## ScPdGe in P-62m
HSE06 results
density of states within about 0.2 eV of the Fermi energy: 0.435 states/eV per atom

## tetragonal magnesium lanthanum indium nitride MgLa2InN in No. 123
PBEsol results
lowest Γ-point phonon frequency excluding acoustic modes (imaginary reported as negative): 59.31 cm-1
ρ_ph(300 K) in the ab plane: 47.51 uOhm cm
c-axis resistivity due to electron-phonon scattering at 300 K: 46.39 uOhm cm
electron-phonon coupling strength λ: 0.304
electronic mean free path at T = 300 K: 7.526 nm

## Sc3Zr2TiCo6 in Cmmm, +2.4% biaxial strain in the (001) plane
r²SCAN results
remark: doubtful; without LO-TO splitting
highest-frequency Γ mode without LO–TO splitting: 290 cm-1

## orthorhombic Li5Ag3 intermetallic in No. 65
PET-OMat-S (machine-learned potential) results
remark: doubtful: it relaxed to a cell whose proportions differ from the given one's by over 8%
cell volume per atom: 16.4 Å3/atom

## orthorhombic palladium copper germanide Pd3Cu2Ge in No. 65, -3% uniaxial strain along [010]
HSE06 results
lowest Γ-point phonon frequency excluding acoustic modes (imaginary reported as negative): 87.13 cm-1

## triclinic Al2 Cu2 S2 Se1 Te1 in No. 1
SevenNet-0 (machine-learned potential) results
G_VRH: 22.35 GPa
VRH-averaged elastic modulus E: 60.01 GPa
highest phonon frequency at q = 0 for the cell used in the calculation: 374.3 cm-1
ΔH_mix relative to CuAlSTe (Cc) and CuAlSSe (Cc): 7.665 meV atom⁻¹
VRH Poisson's ratio: 0.343
aggregate compressional wave velocity V_P: 4.642 km/s

## rhombohedral ordered ScSi1.5Ge0.5 in No. 166, on the lattice of Sc2Al3Ge
PBEsol results
direction-averaged ω_p: 5.817 eV
Drude plasma frequency for light polarized in the basal plane: 5.830 eV
ω_p ∥ c: 5.789 eV
direction-averaged ρλ: 7.161 10⁻¹⁶ Ω m²
in-plane ρλ product: 7.220 10⁻¹⁶ Ω m²
out-of-plane (c-axis) ρλ product: 7.047 10⁻¹⁶ Ω m²

## rhombohedral scandium indium nitride Sc4In3N7 in No. 160, -3% uniaxial strain along [0001]
PBEsol results
cell volume per atom: 11.5 Å3/atom

## monoclinic Sb1 Te5 in No. 10, +1% biaxial strain in the (001) plane
r²SCAN results
unit-cell edge length a: 5.901 angstrom
cell length b: 4.323 angstrom
length of lattice vector c: 7.923 angstrom
D_calc: 6.259 g/cm3
average nearest-neighbor distance ⟨d_NN⟩: 2.982 angstrom
distance from antimony to the closest atom in its first coordination shell: 3.090 angstrom

## trigonal yttrium zirconium palladium antimonide YZrPd2Sb2 in No. 164
HSE06 results
cell volume per atom: 21.1 Å3/atom

## α-TiPd
PET-OMat-S (machine-learned potential) results
remark: without LO-TO splitting
highest-frequency Γ mode without LO–TO splitting: 231 cm-1

## trigonal C1 Cu1 S2 W2 in No. 156, on the lattice of Nb2CuCS2
PBEsol results
density of states within about 0.2 eV of the Fermi energy: 0.371 states/eV per atom
direction-averaged ω_p: 3.332 eV
Drude plasma frequency for light polarized in the basal plane: 3.958 eV
ω_p ∥ c: 1.405 eV
direction-averaged ρλ: 19.90 10⁻¹⁶ Ω m²
in-plane ρλ product: 14.23 10⁻¹⁶ Ω m²